First-principles data

PBE predicts that an orthorhombic ordered Ta₀.₅Nb₀.₅As₀.₅P₀.₅(010) slab (Imm2) (5.1 Å film) has a work function of 4.46 eV.
SCAN gives a rock-salt yttrium mononitride(110) slab (6.9 Å film) an electron affinity χ of 1.75 eV.